Computed values

- interstitial H near the interface of Al2O3 on In0.5Ga0.5As(110), 0.1 Å into the amorphous Al2O3 from interface 2, the lower (110) face of In0.5Ga0.5As against Al2O3, bonded to 1 As at charge +1, bonded to 1 As at charge -1: HISS (remark: one site in one model; one charge is only metastable; not converged with the cell's size; the same calculation in HSE06 missed its lab check) Et − Ev (0/-1), In0.5Ga0.5As -0.53 eV
- amorphous SiO_x (x = 1.75) in a supercell of composition Si40O70, reaction Si-O + HCl → Si-Cl + H-O of one molecule with one Si-O bond, single site selected for low ETS, d(Si–O) = 1.65 Å, θ(Si–O–Si) = 135°, attacked Si bonded to 3 O + 1 Si, leaving O to 2 Si: PBE0-D3(BJ) on r2SCAN+rVV10 geometries (remark: the same calculation in r2SCAN+rVV10 missed its lab check on reaction energies; the glass is a bond-switching model) reaction energy relative to the gas-phase molecule and the pristine glass (negative = exothermic) -0.25 eV